Calculated properties

| crystal | space group | case | functional | remark | result |
|---|---|---|---|---|---|
| Pd4TiHf2As4 | #6 | mobile holes (h⁺) | r²SCAN + spin-orbit coupling | The undoped crystal's own electrons and holes change the coefficient by 10 μV/K or more up to 10²⁰ per cm³ at 300 K, up to 10²¹ at 600 K and up to 10²¹ at 900 K, and the second set's often at heavier doping and lower temperature too. Those values hang on the overlap, and on giving electrons and holes the same relaxation time. r2SCAN can close a real gap. HSE06 gives these bands no gap | maximum power factor divided by relaxation time at room temperature 5.6 ×10¹⁰ W/(m K² s); maximum power factor divided by relaxation time at 600 K 8.8 ×10¹⁰ W/(m K² s); maximum power factor divided by relaxation time at 900 K 11 ×10¹⁰ W/(m K² s) |
| 2H-AlAuO2 | - | temperature: 600 K | r²SCAN | - | median heat-carrier MFP 15 nm; median phonon group velocity (heat-carrying modes) 3.9 km s⁻¹; median relaxation time of heat-carrying phonons 5.5 ps |